ordered In0.5Ga0.5N (P3m1, trigonal), -3% [0001] uniaxial strain; PET-OMAD-S (machine-learned potential) (remark: without LO-TO splitting); ω_max(Γ): 655 cm⁻¹